HISS predicts that the (110) facet of Cd₂OSe (#122) (d_slab = 5.9 Å) has a theoretical bandgap energy of 2.49 eV.
DFT-r2SCAN predicts that a (101)-oriented film of Ti₂La₃N₆ (ca. 8 Å thick, in the ordered crystal's own setting, outermost Ti sites occupied by Zr) has a theoretical bandgap energy of 0.00 eV.
HISS predicts that a sheet of Sb2S3 (P21/c) (4 layers) has a theoretical bandgap energy of 2.83 eV. Measurements on bulk Sb2S3 (stibnite, Pnma) find a band gap of 1.72 eV.
DFT-PBEsol gives ScSrSb (#129) a theoretical bandgap energy of 0.00 eV.